Computed values

At the RPBE at r2SCAN's lattice level, C on Al's site in alpha-Al2O3 (space group R-3c) (charge +3, C1 but nearly C3 symmetry, local vibrational mode: the 2nd highest of 3) (remark: its lab check passed, but had no case like this) shows a harmonic vibrational frequency of 1367 cm⁻¹. According to PBEsol ΔSCF on r2SCAN+rVV10 geometries, a C atom (bonded to 2 H, O and C) of intact adsorbed EtOH on bare MgO(100) (coverage 0.71 per nm²) (remark: not checked against measurements) has a core-level C 1s binding-energy shift (relative to C bonded to 2 H, O and C in gaseous EtOH) of -1.06 eV. At the r2SCAN+rVV10 level, the etch step H2O2(g) → H2O (near the surface, with no covalent bond to it) + O (on its neighbour Si and the site's own Si), with the surface's Si-Si (the named bond) parted (the first reaction of H2O2 near the Si-Si back bond of (*Si)3SiF) on Si(111) capped by a monolayer of H, one on each topmost Si (lateral cell area of 1.15 nm²) shows a zero-point energy contribution to the activation energy from the adsorbed state of -0.05 eV, a zero-point energy correction to the transition-state energy, relative to the separated reactants of 0.00 eV, a ZPE correction to the adsorption energy before reaction of 0.05 eV and a zero-point contribution to the reaction energy, referenced to the separated reactants and taken to the product of 0.04 eV. According to ωB97X-D3(BJ), the transition state of the gas-phase protolysis RuCp2 + HCl → RuCpCl + CpH (along the singlet reaction coordinate) has a length of the forming H–C bond of 1.16 angstrom and a forming-bond H-C Mayer BO of 0.73. According to r²SCAN, an In atom (bonded to 4 O; 3.01 Å from the defect) at an O vacancy (charge +2; the missing O was bonded to 2 In and 1 Zn; nearest metals In at 2.2 Å, Ga at 2.4 Å, Zn at 2.7 Å, Ga at 3.0 Å and In at 3.0 Å) in am-InGaZnO4 (remark: such values missed their lab check, which had only other elements; a learned potential made the glass) has a ¹¹⁵In quadrupolar coupling constant C_Q of 421 MHz and an EFG asymmetry parameter η of 0.07. At the HSE level, Mn on Ga's site in zinc-blende GaAs (space group F-43m) (in its lowest form at each charge) shows a lowest eigenvalue of the elastic dipole tensor in charge state 0 (positive for lattice expansion) of -2.5 eV, an intermediate eigenvalue of the elastic dipole tensor in charge state 0 (positive for lattice expansion) of 4.1 eV and a highest principal component of the elastic dipole tensor, P_max (charge state 0, positive for expansion of the host) of 4.1 eV. According to r²SCAN, the point defect Ga_Si in alpha-quartz silica (space group P3221) (overall spin moment 1 μB when the defect charge is 0, 0 μB when it is -1) (remark: this method missed its lab check) has an acceptor ionization energy (0/−1) of 0.81 eV and a (0/−1) acceptor level below the conduction band of 5.80 eV. According to r2SCAN+rVV10, a surface Ru atom (bonded to 9 Ru, and to Ru of the adsorbate; level with the adsorbate-free surface's top heavy atom) beside intact adsorbed RuCp2 on pristine Ru(0001) (surface coverage 0.99 nm⁻²) (remark: partly dissociated, with a bond stretched by over 18%; at best metastable, as a reacted form is lower) has a smallest bond length d(Ru–Ru) of 2.57 angstrom, a maximum Ru–Ru bond length of 2.77 angstrom and a d(Ru–Ru) to the adsorbate of 2.80 angstrom.